First-principles data

According to WC, the (001) surface of TiO2 in Pnma (13.6-Å-thick slab) has an electron affinity of 3.89 eV. In the lab, TiO2 (phase not stated) shows an electron affinity of 4.1 eV.

According to revPBE+D3(BJ), a sheet of HgSO4 has an electron affinity of 4.90 eV.

At the PBE+D3 level, a sheet of Sb2Se3 in Pnma (2-layer slab) shows an electron affinity of 4.37 eV. Experimentally, Sb2Se3 (Pnma) has an electron affinity of 4.15 eV.

At the HSEsol level, the (001) surface of galena (PbS) in Fm-3m (12.0-Å-thick slab) shows an electron affinity of 3.11 eV. Experimentally, PbS (Fm-3m) has an electron affinity of 4.6 eV (300 K).